Compound  System  Functional  Remark  Fragmentation energy at 0 K [eV]
the gas-phase dissociation TaH3⁺ → TaH2 + H⁺  -  ωB97M-V//ωB97X-D3(BJ)  not checked against measurements; a ground state's spin is unsure  8.92
gas-phase dissociation Hguan⁺ → CH3CHNC(N(CH3)2)NHCH(CH3)2 + CH3⁺  parent molecule: N,N'-diisopropyl-N'',N''-dimethylguanidine  ωB97M-V//ωB97X-D3(BJ)  not checked against measurements  5.84
unimolecular decomposition of isolated LaH⁺ to La and H⁺  -  ωB97M-V//ωB97X-D3(BJ)  not checked against measurements; includes a large, rough spin-orbit shift; an atom's spin-orbit lowering may be too small  10.67
gas-phase dissociation SiMe3(OH)⁺ → SiMe3 + OH⁺  -  ωB97M-V//ωB97X-D3(BJ)  not checked against measurements  9.28
the gas-phase dissociation acnac⁻ → CH3C(O)CHC(CH3)NCH2⁻ + H  parent molecule: the neutral radical of the 4-methylamino-3-penten-2-onato ligand  ωB97M-V//ωB97X-D3(BJ)  not checked against measurements  3.45
the gas-phase dissociation GaClI2⁻ → GaClI⁻ + I  -  ωB97M-V//ωB97X-D3(BJ)  not checked against measurements  1.66
gas-phase dissociation InMe2(NHMe)⁻ → InMe(NHMe) + CH3⁻  -  ωB97M-V//ωB97X-D3(BJ)  not checked against measurements  2.90
loss of Br⁺ from gas-phase CF3Br⁺ leaving neutral CF3  -  ωB97M-V//ωB97X-D3(BJ)  not checked against measurements; a structure keeps a stray imaginary mode  3.46
the gas-phase dissociation MoBr2(CO)⁻ → MoBr2⁻ + CO  -  ωB97M-V//ωB97X-D3(BJ)  not checked against measurements  0.92
the gas-phase dissociation SnCl4(PH3)⁻ → SnCl3(PH3)⁻ (as loosely held pieces) + Cl  -  ωB97M-V//ωB97X-D3(BJ)  not checked against measurements  1.81
the gas-phase dissociation Hf(NMe2)2(OiPr)⁺ → Hf(NMe2)2⁺ + OiPr  -  ωB97M-V//ωB97X-D3(BJ)  not checked against measurements  5.44
the gas-phase dissociation W(NtBu)2⁺ → W(NtBu)⁺ + NtBu  -  ωB97M-V//ωB97X-D3(BJ)  not checked against measurements  5.22